{"compound": "reaction Mo(PhEt)* → Mo* + PhEt* on Mo(111)", "system": "PhEt: ethylbenzene", "method": "RPBE//rev-vdW-DF2", "remark": "no saddle, as the path falls straight to the products", "top of the proposed energy profile, referenced to the adsorbed reactant [eV]": 1.25}
{"compound": "V_O near the interfaces of a Hf0.5Zr0.5O2/SiO2 bilayer on Si(001)", "system": "2.3 Å into the amorphous SiO2 from interface 3, the second interface of SiO2 with Hf0.5Zr0.5O2, at a site bonded to 2 Si", "method": "TASK", "remark": "one site in one model; a metastable level in HSE06; includes a wider rearrangement of the stack; not converged with the cell's size; the same calculation in HSE06 missed its lab check", "thermodynamic transition level ε(+2/+1) relative to the Si valence band maximum [eV]": 0.14}
{"compound": "(010)-oriented monoclinic HfO2 between two (001)-oriented TiN electrodes with O added at an areal density of 7.5 nm⁻²", "system": "O atom (bonded to 2 Ti at 2.05 to 2.14 Å and 2 Hf at 2.17 to 2.18 Å; 2.1 Å into the monoclinic HfO2(010) from the electrode's outer plane) in a stack", "method": "PBEsol ΔSCF on r²SCAN geometries", "remark": "atoms' shifts narrowly missed their lab check; one small model of the interface; the oxide's binding energies are probably too high", "O 1s XPS peak position in binding energy (EF = 0, calibrated to one measured peak) [eV]": 529.91}
{"compound": "a-InGaZnO4 (cooling rate 270 K/ps)", "system": "Zn atom (neighbours O at 1.91, 1.96, 1.99 and 2.03 Å; nearest metal Zn at 2.91 Å), quenched, defect-free, sample ID 2", "method": "LAK ΔSCF on r²SCAN geometries", "remark": "not checked against measurements; a learned potential made the glass", "XPS chemical shift ΔEb of the Zn 2p level relative to its mean in the defect-free film [eV]": 0.00}
{"compound": "cubic Cr3Si (trichromium silicide)", "space_group": "Pm-3n", "system": "randomly distributed Si_Cr substitutional defects, Cr-site fraction 8%, overall site fraction 6.2/100", "method": "LDA on PBEsol geometries", "N(EF) [states/(eV atom)]": 0.73}
{"compound": "Si(111) with one H on each top Si atom", "system": "etch step (*Si)3SiBr + Br(g) → (*Si)2SiBr2 + *Si• (Br• breaking the Si-Si back bond), surface unit cell of 1.15 nm²", "method": "RPBE//r²SCAN+rVV10", "remark": "r2SCAN+rVV10 missed its lab check on barriers; a barrierless path may exist; its electronic state is in doubt; semilocal DFT tends to lower or remove radicals' barriers; the etchant has already bound at the start; the saddle may be that of another motion; without the halogen atom's spin-orbit coupling", "transition-state energy relative to the separated reactants [eV]": 0.08}
{"compound": "hydrogen-free a-SiOC containing 9 at.% carbon (Si42C10O64 cell)", "system": "reaction Si-C + HF → Si-F + H-C of one molecule with one Si-C bond, at one 1.89 Å bond picked as typical, with the attacked Si bonded to 2 O and 2 C, and the leaving C to 4 Si at angles of 82°, 112° and 120° to the bond, before the molecule comes", "method": "r²SCAN+rVV10", "remark": "the glass is a bond-switching model", "Bader charge on the attacked Si atom [e]": 3.03, "net Bader charge on the departing C [e]": -2.74}
{"compound": "the gas-phase dissociative electron attachment e⁻ + EtOH → CH3CHOH⁻ + H", "system": "parent molecule: ethanol", "method": "r²SCAN-D4//ωB97X-D3(BJ)", "remark": "not checked against measurements", "thermochemical threshold at 0 K [eV]": 4.24}